Calculated properties

| Compound | Case | Functional | Remark | Result |
|---|---|---|---|---|
| amorphous Ga-Zn oxide (Ga:Zn = 5:1) | Ga atom (bonded to 4 O; to 5 O without the defect; 2.86 Å from the defect) at interstitial H (charge +1; as a hydroxyl; nearest metals Ga at 2.4 Å, Ga at 2.4 Å, Ga at 2.4 Å, Ga at 2.5 Å and Ga at 2.9 Å) | LAK on r2SCAN geometries | such values missed their lab check; a learned potential made the glass | NQCC C_Q for Ga-71 -7.1 MHz |
| amorphous indium gallium oxide with an atomic In:Ga ratio of 1:5 | Ga atom (bonded to 4 O at 1.82 to 1.86 Å), sample 5, generated by quenching, no defect introduced | HSE06 on r2SCAN geometries | such values missed their lab check; a learned potential made the glass | NQCC C_Q for Ga-71 -18.2 MHz |
| amorphous gallium zinc oxide with an atomic Ga:Zn ratio of 1:1 | Ga atom (bonded to 5 O at 1.81 to 2.02 Å), sample 3, generated by quenching, no defect introduced | HSE06 on r2SCAN geometries | such values missed their lab check; a learned potential made the glass | NQCC C_Q for Ga-71 -16.6 MHz |
| amorphous In-Ga-Zn oxide (In:Ga:Zn = 1:4:1) | Ga atom (bonded to 6 O at 1.90 to 2.21 Å), defect-free, quenched sample 8 | HSE06 on r2SCAN geometries | such values missed their lab check; a learned potential made the glass | NQCC C_Q for Ga-71 26.8 MHz |
| amorphous gallium zinc oxide with an atomic Ga:Zn ratio of 2:1 | Ga atom (bonded to 4 O at 1.82 to 1.90 Å) (the higher in coupling of 2 such), sample 4, generated by quenching, no defect introduced | r²SCAN | such values missed their lab check; a learned potential made the glass | NQCC C_Q for Ga-71 -15.9 MHz; η (EFG) 0.11 |
| amorphous In-Ga oxide (In:Ga = 1:2) | Ga atom (bonded to 4 O; to 5 O without the defect; 2.37 Å from the defect) at an O vacancy (charge 0; the missing O was bonded to 1 In and 2 Ga; nearest metals In at 1.6 Å, Ga at 1.7 Å, Ga at 2.4 Å, Ga at 3.2 Å and Ga at 3.7 Å) | LAK on r2SCAN geometries | such values missed their lab check; a learned potential made the glass | NQCC C_Q for Ga-71 30.4 MHz |
| amorphous Ga$_2$O$_3$ | Ga atom (bonded to 4 O at 1.81 to 1.89 Å), sample 7, generated by quenching, no defect introduced | r²SCAN | such values missed their lab check; a learned potential made the glass | NQCC C_Q for Ga-71 20.3 MHz; η (EFG) 0.80 |